We ran r²SCAN+U on Al2Co3Na3O9 (space group P321) and found that its calculated electronic band gap is 3.0 eV.
When GeLi4 (space group I4/m) is calculated with DFT (r2SCAN), the density is 2.13 g/cm^3, the decomposition energy ΔEd (compound minus competing phases) is 13 meV atom⁻¹, the cohesive energy is 2.36 eV atom⁻¹ and the density of states at the Fermi level is 0.12 per eV per atom.
We ran DFT (r2SCAN) on ThMn5 (space group Amm2) and found that its formation energy is 0.0 eV atom⁻¹.
When Ra2SrTeO6 (space group Fm-3m) (start: r²SCAN) is calculated with GW (G₀W₀@r²SCAN), the calculated electronic band gap is 5.6 eV.